Formula & Symmetry & Method & Spectral position of the reflectivity minimum [nm] & Reflectance at the local minimum of the reflection spectrum [%] \\
\hline
MnLuSi & Pnma & DFT (r2SCAN) & 570 & 43 \\
Zn$_3$Au$_2$Cu$_2$ & R$\bar{3}$m & DFT (r2SCAN) & 460 & 50 \\
Ru$_5$Zr$_2$GeSi$_2$ & P4/mbm & DFT (r2SCAN) & 540 & 46 \\
Sc3Zn11 & Immm & DFT (r2SCAN) & 400 & 44 \\
IrRu$_5$Zr$_6$ & Immm & DFT (r2SCAN) & 480 & 46 \\
Zn$_9$Mg$_4$Ba & I4/mcm & DFT (r2SCAN) & 580 & 67 \\
YZn2 & Fd-3m & DFT (r2SCAN) & 410 & 33 \\
Sc$_2$BaSb$_2$O & P4/mmm & r2SCAN+rVV10 & 740 & 31 \\
YZr2N3 & I4/mmm & DFT (r2SCAN) & 460 & 8 \\
Al$_3$Ir$_2$NiHf$_2$Sc & Amm2 & DFT (r2SCAN) & 600 & 48 \\
SnZnLa$_2$ & Fm$\bar{3}$m & DFT (r2SCAN) & 690 & 49 \\
Bi$_2$In & P2$_1$/m & r2SCAN+rVV10 & 410 & 60 \\
Al$_3$PdLa$_2$ & P6$_3$/mmc & DFT (r2SCAN) & 740 & 58 \\
MoWNb & P3m1 & DFT (r2SCAN) & 500 & 55 \\
CaLaNi2Sb2 & P63/mmc & DFT (r2SCAN) & 480 & 28 \\
Ru$_2$ScSb & Fm$\bar{3}$m & DFT (r2SCAN) & 480 & 40 \\
AlTeS2 & R-3m & DFT (r2SCAN) & 410 & 21 \\
La8As3Te4S & R-3m & r2SCAN+rVV10 & 740 & 9 \\
ZrIrSn & F-43m & DFT (r2SCAN) & 450 & 49 \\
YSc2Se3 & Immm & DFT (r2SCAN) & 410 & 6 \\
Zn$_2$YCa & P4/mmm & DFT (r2SCAN) & 650 & 45 \\
Nb3Sb2S6 & P63/mcm & DFT (r2SCAN) & 520 & 36 \\
La3Mg3Pd2Pt & P-62m & DFT (r2SCAN) & 390 & 40 \\
La4Pd2O & I4/mmm & DFT (r2SCAN) & 410 & 32 \\